Computed values

When a C atom (in C10H18HfNO; bonded to H, O and 2 C) of the adsorbed product of the step O-Hf(C5H5)(NMe2)2* + iPrOH → O-Hf(C5H5)(NMe2)(OiPr)* + HNMe2 (earlier: HfCp(NMe2)3 binds at O-H and loses NMe2 as HNMe2) on α-cristobalite SiO2(101) with 4.9 single silanols per nm² (coverage 0.61 per nm²) is calculated with HSE06 ΔSCF on r²SCAN+rVV10 geometries (remark: not checked against measurements; the product may have lower forms), the core-level C 1s binding-energy shift (relative to C bonded to H, O and 2 C in gaseous iPrOH) is -0.36 eV.